Simulation summary

According to r²SCAN, NiSi [Pnma, no. 62] (MnP-type cell with c > a > b, [010] shear loading on (100), otherwise stress-free) has a lowest phonon frequency at 10.5% shear strain (small-supercell wavevectors, translational modes excluded, negative if imaginary) of 3.39 THz.

At the r2SCAN with half a core hole level, an O atom (neighbours Zn at 1.91 Å (which has 4 O), Ga at 1.94 Å (5 O), In at 2.06 Å (5 O)) in amorphous InGaZnO4 of low density (5.53 g/cm³) (defect-free, quenched sample 1, 1 eV broadening, energy scale calibrated to ZnO's measured peak) (remark: such values missed their lab check; a learned potential made the glass) shows an O K-edge absorption threshold (taken at a cross-section of 0.25 Mb) of 531.05 eV, an O K-edge XAS centroid (528–548 eV) of 538.84 eV, an oxygen K-edge absorption peak energy (1st of 4 peaks) of 534.5 eV, an O K-edge NEXAFS peak energy (2nd peak out of 4) of 539.0 eV, an O K-edge XANES peak position (peak 3 of 4) of 541.1 eV and an oxygen K-edge absorption peak energy (4th of 4 peaks) of 546.1 eV.

According to transition-state theory on optB88-vdW//r2SCAN+rVV10, tricarbonyl(trimethylenemethane)ruthenium adsorbed on a full inhibitor layer of (dimethylamino)trimethylsilane (bound by SiMe3(NMe2) + H* → SiC3H9* + C2H7N; 2.8 per nm²) on a-SiO2 (4.1 OH/nm²) (1.45 nm² supercell) (remark: not checked against measurements; one patch of a glass that a learned potential made; the slab has a lower form; with estimated vibrations) has a log10 of the rate constant for non-dissociative desorption in s⁻¹ at 150 °C of 10.3, a log10 of the rate constant for non-dissociative desorption in s⁻¹ at 250 °C of 11.7 and a log10 of the rate constant for non-dissociative desorption in s⁻¹ at 350 °C of 12.6.

At the transition-state theory on rev-vdW-DF2//r2SCAN+rVV10 level, (cyclopentadienyl)trimethoxohafnium adsorbed on Si(100)-(2×1):H with one H per dimer atom (supercell area 1.18 nm², p_gas = 10 Pa) (remark: not checked against measurements) shows a log10 of the equilibrium site occupancy (fraction of sites) by the intact molecule at 250 °C, neglecting reactions of -11.2.

According to r2SCAN+rVV10, an F atom (bonded to 2 Ru of the surface) of reacted hexafluorobutadiene (split into F (on Ru) and C4F5 (on O and Ru)) on O-precovered Ru(0001) (0.25 ML, hcp sites, 2×2) (surface coverage 0.99 nm⁻²) (remark: other products may be lower) has a shortest F–Ru bond length to the surface of 2.12 Å, a distance from F to the farthest surface Ru atom bonded to it of 2.15 Å and a perpendicular height above the outermost heavy atom of the adsorbate-free substrate of 0.6 Å.

At the r2SCAN+rVV10 level, BuNH2 adsorbed on hydroxylated monoclinic HfO2(-111), with 2.3 terminal OH and 2.3 bridging OH per nm² (molecular adsorption, coverage 0.76 nm⁻²) shows a net Bader charge of the adsorbate of 0.07 e and a vacuum level shift upon adsorption of -0.57 eV.

According to PBE0-D3(BJ) on r2SCAN+rVV10 geometries, the reaction P-O + HF → P-F + H-O of one molecule with one P-O bond in BPSG oxide with atomic ratios B/Si = 3/14 and P/Si = 2/14 (simulation cell Si28B6P4O75) (at one 1.57 Å bond picked for a low transition state and for a low product, with the attacked P bonded to 4 O, and the leaving O to 1 P and 1 Si at an angle of 151° to the bond) (remark: the same calculation in r2SCAN+rVV10 missed its lab check on reaction energies; the glass is a bond-switching model) has a reaction energy relative to the gas-phase molecule and the pristine glass (negative = exothermic) of -0.59 eV.

According to r2SCAN+rVV10//rev-vdW-DF2, the reaction Mo((CH3)3CN)2(N(CH3)2)2* + O* → Mo(CH3C(CH2)(CH3)N)((CH3)3CN)(N(CH3)2)2* + OH* on Mo(321) (remark: this method puts whole depositions too far uphill) has a reaction energy for separately adsorbed reactants and products of -0.53 eV.

According to GGA-PBEsol, rutile TiO2 with 1 Al for Ti and 1 Cl for O in 8 formula units (lowest arrangement found, stress-free, space group Cm, the ideal rutile cell's axes a ≤ b, single domain at 0 K and fixed strain) (remark: the same calculation in r2SCAN+rVV10 missed its lab check; the cell is polar, so this may be a frozen ferroelectric's response; undoped rutile TiO2 comes out much too soft) has a mean zero-frequency dielectric permittivity ε(0) of 69.1, an a-axis static dielectric constant of 61.9, a static permittivity in the b direction of 61.9 and a static permittivity ε_c of 83.4.

At the r2SCAN+rVV10//rev-vdW-DF2 level, adsorbed O3 on Ir(111) (remark: the same calculation in rev-vdW-DF2 missed its lab check; some starts fell apart, so it may be short-lived) shows a ΔE_ads (negative for stable adsorption) of -3.07 eV and a formation energy (reference species: H2O(g), H2(g)) of 6.19 eV.

At the HSE level, Fe on Ga's site next to a vacancy of N in wurtzite GaN [P63mc] (charge +1, spin 5/2, about Cs symmetry, nucleus: Ga with 4 N at 1.94 to 1.95 Å, 3.19 Å from the atom with the most spin, mean of 2 alike) (remark: the sign means little, as η is near 1) shows a ⁶⁹Ga quadrupole coupling constant of 4.30 MHz and an asymmetry parameter of the electric-field-gradient (EFG) tensor of 0.91.

At the RPBE on rescaled PBEsol geometries level, the (153) CoSi2 surface (unreconstructed fluorite lattice, miscut from (111), terraces capped by a whole Si-Co-Si triple layer, energetically preferred edge in PBEsol with chemical potentials halfway between their limits, 5-coordinate Si as the most undercoordinated atom, 1 additional Si atom per repeat compared with the bulk and terraces) (remark: not checked against measurements) shows a surface formation energy (chemical potentials midway between the pure elements' limits) of 1.66 J m-2.

At the r²SCAN level, substitutional boron on the aluminum site complexed with interstitial hydrogen (B_Al–H_i) in wurtzite AlN (charge -1, Cs symmetry, atom: the defect's H, with 1 B and 2 Al as neighbours) shows a largest principal self-force constant with all other atoms frozen of 20.7 eV/Å², an on-site IFC (intermediate axis, other atoms fixed) of 10.1 eV/Å², a self-force constant along the softest principal axis with the rest of the lattice frozen of 7.72 eV/Å² and a ΔZPE (H − D, harmonic approximation) of 98 meV.

According to HSE06//r2SCAN+rVV10, the removal of one surface atom as H2O(g) on rearranged form of hydroxylated hexagonal La2O3(0001), with OH, after adsorbing 5.0 HF per nm² (1.20 nm² cell) (remark: not checked against measurements; a rebuilt layer, which a real surface needn't reach; an upper bound) has an E_rem, lowest value among the sites found, any ligands sourced from the surface of 1.16 eV.

According to transition-state theory on HSE06-D3(BJ)//r2SCAN+rVV10, the reaction [C4H12NSi]H* + MoCl5 → [C4H12NSi]MoCl4* + HCl at a full inhibitor layer of bis(dimethylamino)dimethylsilane (bound by SiMe2(NMe2)2 + 2 H* → SiC4H13N* + C2H7N; 2.0 per nm²) on amorphous WO3 surface bearing 4.1 OH groups per square nanometer, a model of the native oxide on W metal (supercell area 1.46 nm², p_gas = 10 Pa) (remark: not checked against measurements; a product has no bond to the surface, and might desorb; one patch of a glass that a learned potential made; other bonds change too; the reference layer relaxed to a lower form; with estimated vibrations) has a log10(k_rev/s⁻¹) at 400 °C of 6.1, an Arrhenius desorption energy E_des of the gaseous product, T = 400 °C of 0.40 eV and a common logarithm of k_des in s⁻¹ for the volatile product at 400 °C of 11.8.

At the scalar-relativistic LDA level, a two-atom system of uncharged P and Ge in free space (zero of energy at infinitely separated atoms, lowest electronic state obtained) (remark: not checked against measurements) shows a potential energy of interaction with the atoms 1.1 Å apart of 45.47 eV, a potential energy of interaction with the atoms 1.2 Å apart of 28.52 eV, a potential energy of interaction with the atoms 1.3 Å apart of 16.85 eV, a potential energy of interaction with the atoms 1.4 Å apart of 8.842 eV, a potential energy of interaction with the atoms 1.5 Å apart of 3.469 eV and a potential energy of interaction with the atoms 1.6 Å apart of -0.028 eV.